| Formula | Case | Theory | Remark | Surface energy σ (mean of both faces) [J/m2] | E − E(bulk monoclinic P21/c) [meV per cation] | Unsigned vacuum potential jump ΔV_vac between opposite faces [eV] |
|---|---|---|---|---|---|---|
| isolated slab with 5 metal-atom layers built from bulk non-polar Pbcn Hf₀.₅Zr₀.₅O₂ in the (011) orientation | indexed on a 4.9 × 5.7 × 5.2 Å cell, Hf and Zr in alternate planes, bare | r2SCAN on r2SCAN+rVV10 geometries | not checked against measurements; it may have no barrier to the lower form; only metastable | 1.81 | 968.9 | 0.29 |